Computed values

TaPt<sub>8</sub>(110) (I4/mmm, no. 139), 11.8 Å film
functional: PBEsol
work function: 5.44 eV

MgLaSi<sub>2</sub>(110) (I4<sub>1</sub>/amd, no. 141), 6.0 Å film
functional: vdW-DF
work function: 3.17 eV

MnTiVS<sub>4</sub>(010) (Cm, no. 8), 4.9 Å film
functional: PBEsol
work function: 5.13 eV

Y<sub>2</sub>Pt<sub>3</sub>Cu(10-10) (P6<sub>3</sub>/mmc, no. 194), 9.4 Å film
functional: r²SCAN+SOC
work function: 3.50 eV

Ta<sub>2</sub>RuNiSn<sub>2</sub>(110) (I-42d, no. 122), 6.4 Å film
functional: r2SCAN
work function: 4.56 eV

MnGe<sub>2</sub>(101) (I4/mcm, no. 140), 13.2 Å film
functional: PBEsol
work function: 4.58 eV

Ti3W2Zn, (110) film, about 9 Å thick, with Zr for the outermost Ti
functional: r2SCAN
work function: 4.20 eV

IrIn<sub>2</sub>(110) (Fm-3m, no. 225), 8.9 Å film
functional: r2SCAN
work function: 4.35 eV

RhCo<sub>3</sub>Ni<sub>2</sub>(11-20) (P3m1, no. 156), 3.8 Å film
functional: r2SCAN
work function: 4.44 eV

Au5Ag4Ge (P4/mmm), (101) surface, 11.4 Å film
functional: r2SCAN
work function: 4.61 eV

MnCo<sub>4</sub>Ni<sub>4</sub>, (100)-oriented film, about 11 Å thick (on the ordered crystal's own axes), with Pt for the outermost Ni
functional: HSEsol
work function: 4.63 eV

Y<sub>4</sub>Sc<sub>3</sub>(101) (I4/mmm, no. 139), 10.2 Å film
functional: HSE06
work function: 3.22 eV

Mn<sub>2</sub>FeAl<sub>3</sub>(101) (P4/mmm, no. 123), 5.4 Å film
functional: PBEsol+SOC
work function: 4.04 eV

B2 LaAg(110), 13.3 Å film
functional: r2SCAN
work function: 2.86 eV

Mn<sub>4</sub>Al<sub>3</sub>, (001)-oriented film, about 10 Å thick ({100} on the underlying cubic axes)
functional: TASK
work function: 3.26 eV

IrCu3 (P4/nmm), (100) surface, 4.0 Å film
functional: r2SCAN
work function: 4.60 eV